r²SCAN with HSE06 band edges gives a lanthanum-on-barium substitution in alpha-BaZn2As2 (in the growth limit that most favours this defect) (remark: further charges may be stable) a formation energy ΔEf with the Fermi level at the center of the bandgap of 0.36 eV. r²SCAN with HSE06 band edges gives a strontium-on-silver substitution in rhombohedral Ag2Ta4O11 (space group R-3c, rhombohedral) (host decomposition products as atomic reservoirs) (remark: further charges may be stable) a formation energy ΔEf with the Fermi level at the center of the bandgap of 0.55 eV. r²SCAN with HSE06 band edges gives a chromium-on-niobium substitution in orthorhombic Nb2Pd3Se8 (space group Pbam, orthorhombic) (in the growth limit that most favours this defect) a formation energy ΔEf with the Fermi level at the center of the bandgap of 0.86 eV. r²SCAN with HSE06 band edges predicts that a zinc-on-scandium substitution in orthorhombic KSc2F7 (space group Cmmm, orthorhombic) (in the growth limit that most favours this defect) (remark: further charges may be stable) has a formation energy ΔEf with the Fermi level at the center of the bandgap of -0.60 eV. r²SCAN with HSE06 band edges gives a silicon-on-gallium substitution in rhombohedral Zn3InGaO6 (space group R3m, rhombohedral) (in the growth limit that most favours this defect) a formation energy ΔEf with the Fermi level at the center of the bandgap of -0.30 eV. r²SCAN with HSE06 band edges predicts that a terbium-on-barium substitution in yavapaiite-type BaGe(PO4)2 (space group C2/m, monoclinic) (in the growth limit that most favours this defect) has a formation energy ΔEf with the Fermi level at the center of the bandgap of 2.00 eV. r²SCAN with HSE06 band edges gives a silver-on-indium antisite defect in chalcopyrite AgInS2 (in the growth limit that most favours this defect) (remark: further charges may be stable) a formation energy ΔEf with the Fermi level at the center of the bandgap of 1.16 eV. r²SCAN+rVV10 with HSE06 band edges gives a sulfur interstitial in monoclinic AsSF (space group P2_1/m, monoclinic) (in the growth limit that most favours this defect) (remark: further charges may be stable) a formation energy ΔEf with the Fermi level at the center of the bandgap of 0.82 eV. r²SCAN with HSE06 band edges gives a molybdenum interstitial in orthorhombic MoO3 (space group Pna2_1, orthorhombic) (in the growth limit that most favours this defect) (remark: further charges may be stable) a formation energy ΔEf with the Fermi level at the center of the bandgap of -2.75 eV. r²SCAN with HSE06 band edges gives a europium-on-sodium substitution in rhombohedral Na4CdU3N8 (space group R-3m, rhombohedral) (Wyckoff position 3a at (0, 0, 0), chemical potentials set by the host's decomposition phases) (remark: further charges may be stable) a formation energy ΔEf with the Fermi level at the center of the bandgap of -0.07 eV. r²SCAN with HSE06 band edges predicts that hydrogen at an interstitial site in anorthite (CaAl2Si2O8) (space group P-1, triclinic) (in the growth limit that most favours this defect) has a formation energy ΔEf with the Fermi level at the center of the bandgap of 0.95 eV. r²SCAN+rVV10 with HSE06 band edges predicts that an oxygen-on-bromine substitution in tetragonal K2SeBr6 (space group P4/mnc, tetragonal) (4e site (0, 0, 0.24), in equilibrium with the decomposition products of the host) has a formation energy ΔEf with the Fermi level at the center of the bandgap of 0.63 eV. r²SCAN with HSE06 band edges gives interstitial Zn in HfSiO4 (space group I41/amd) (in the growth that favours it most) (remark: further charges may be stable) a formation energy ΔEf with the Fermi level at the center of the bandgap of 3.39 eV. r²SCAN with HSE06 band edges predicts that a fluorine-on-selenium substitution in trigonal AgScSe2 (space group P-3m1, trigonal) (in the growth limit that most favours this defect) has a formation energy ΔEf with the Fermi level at the center of the bandgap of 1.50 eV. r²SCAN with HSE06 band edges predicts that a germanium-on-zirconium substitution in ferroelectric orthorhombic ZrO2 (in the growth limit that most favours this defect) has a formation energy ΔEf with the Fermi level at the center of the bandgap of 1.52 eV. r²SCAN with HSE06 band edges gives a cobalt-on-calcium substitution in tetragonal Ca4AsPO (space group I4mm, tetragonal) (Wyckoff position 4b at (0, 0.5, 0.17), most favourable chemical potential limit for the defect) (remark: further charges may be stable) a formation energy ΔEf with the Fermi level at the center of the bandgap of 2.13 eV.